K2TiMoO6 (Amm2); PBE; hole mass (harmonic mean over directions): 1.802 m_e
ordered Ga0.8Al0.2As (R3m); GFN1-xTB (tight binding); lowest optical phonon at the zone centre (negative if imaginary): 35.70 cm⁻¹
PtLi2C2 (P-3m1), uniaxial [11-20] strain of -0.5%; r2SCAN; lattice constant a: 3.855 Å; lattice constant c: 5.188 Å; density: 5.825 g/cm³; mean distance to the nearest neighbour: 1.806 Å; shortest distance from C to its first shell of neighbours: 1.261 Å; longest distance from C to its first shell of neighbours: 1.261 Å
MoCdLa2O6 (R-3), (0001) plane strained biaxially by -1%; PBEsol; magnetic moment: 0.20 μB/atom